First-principles data

| formula | method | remark | result |
|---|---|---|---|
| Fm-3m titanium nitride (100) on F-43m ScPdSb(100) | r²SCAN+rVV10 | - | shortest distance across 2.11 Å; interface dipole -1.07 eV |
| lead/aluminum phosphide (001) interface | r²SCAN with HSE06 band edges | this method failed a lab check: a barrier's change between two contacts on one III–V crystal; this method failed a lab check: a barrier's change between two nitrides or other such compounds on Si or Ge | electron barrier 1.01 eV; hole barrier 1.25 eV |